First-principles data

formula & space group & functional & result \\
\hline
SrRhF$_6$ & R$\bar{3}$, No. 148 & hybrid DFT (HSE06) & calculated minimum direct band gap 2.32 eV \\
BaGeWO6 & P-31c & hybrid DFT (HSE06) & calculated minimum direct band gap 3.84 eV; bandgap calculated with spin–orbit coupling (SOC) 3.81 eV; calculated minimum direct band gap with spin-orbit coupling 3.81 eV \\
In$_2$Te$_2$S & Imm2, No. 44 & hybrid DFT (HSE06) & calculated minimum direct band gap 1.82 eV; bandgap calculated with spin–orbit coupling (SOC) 1.63 eV; calculated minimum direct band gap with spin-orbit coupling 1.63 eV \\
CsNaCoBr$_4$ & P2$_1$/m, No. 11 & hybrid DFT (HSE06) & calculated minimum direct band gap 4.20 eV \\
CrSnO(BO$_3$) & Pnma, No. 62 & r2SCAN+U & calculated minimum direct band gap 2.61 eV; bandgap calculated with spin–orbit coupling (SOC) 2.52 eV \\
C$_{26}$H$_{38}$N$_4$O$_8$P$_2$ & P$\bar{1}$, No. 2 & hybrid DFT (HSE06) & calculated minimum direct band gap 3.82 eV; bandgap calculated with spin–orbit coupling (SOC) 3.75 eV \\
BiGaO$_3$ & R$\bar{3}$, No. 148 & hybrid DFT (HSE06) & calculated minimum direct band gap 4.23 eV; bandgap calculated with spin–orbit coupling (SOC) 4.03 eV; calculated minimum direct band gap with spin-orbit coupling 4.09 eV \\
Cs$_3$NpF$_6$ & C2/m, No. 12 & hybrid DFT (HSE06) & calculated minimum direct band gap 2.25 eV \\